Computed values

KCu2(SO4)2(OH)2 (space group C2/m, monoclinic) by r²SCAN shifted to the HSE06 gap → Δn at 589 nm 1.265